DFT results

PBEsol ΔSCF on HSE06 geometries run on non-crystalline Al2O3 layer over a non-crystalline In3GaZn2O8 underlayer, Al atom (bonded to 4 O at 1.72 to 1.85 Å; 2.2 Å from the defect's centre; 2.2 Å into the amorphous Al2O3 from the interface) at an O vacancy (charge +2; 2.1 Å into the amorphous Al2O3 from the interface) in a stack (remark: atoms' shifts narrowly missed their lab check; one small model of the interface; includes a wider rearrangement of the stack; atoms move off their sites; the frozen core made Al's shifts 12% off in test molecules) finished: ΔBE (Al 2p, same atom, with defect minus without) = 1.37 eV, Al 2p initial-state shift referenced to the same atom without the defect = 1.42 eV, final-state relaxation contribution to the Al 2p BE shift vs. the same atom with no defect = -0.05 eV
HSE06 ΔSCF on r2SCAN geometries run on cubic yttrium sesquioxide (Ia-3, No. 206), pair made of a substitutional Al impurity at the Y site and a substitutional Al impurity at the Y site, charge 0, on the Y site with 6 O at 2.25 to 2.33 Å and the Y site with 6 O at 2.28 Å, atom: Al with 4 O at 1.82 to 1.89 Å, part of the defect (remark: such values missed their lab check, which had only other elements) finished: Al 2p core-level binding energy shift relative to substitutional Al on the Y site in charge state 0 = -0.37 eV
HSE06 ΔSCF run on Al2O3/Si(001), Al atom (bonded to 3 O at 1.79 to 1.81 Å and 1 Al at 2.46 Å; 1.6 Å from the defect's centre; 6.9 Å into the amorphous Al2O3 from the other interface) at an O vacancy (charge 0; 6.7 Å into the amorphous Al2O3 from the interface) in a stack (remark: atoms' shifts narrowly missed their lab check; one small model of the interface; includes a wider rearrangement of the stack; the frozen core made Al's shifts 12% off in test molecules) finished: ΔBE (Al 2p, same atom, with defect minus without) = -0.91 eV
r2SCAN ΔSCF run on wurtzite zinc monoxide, pair made of a substitutional Al impurity at the Zn site and a substitutional Ag impurity at the Zn site, charge 0, atom: Al with 4 O at 1.74 to 1.80 Å, part of the defect (remark: such values missed their lab check, which had only other elements) finished: Al 2p core-level binding energy shift relative to substitutional Al on the Zn site in charge state +1 = -0.57 eV, initial-state contribution to the Al 2p core-level shift relative to substitutional Al on the Zn site in charge state +1 = -0.56 eV, core-hole screening contribution to the Al 2p binding-energy shift with respect to substitutional Al_Zn with charge +1 = -0.01 eV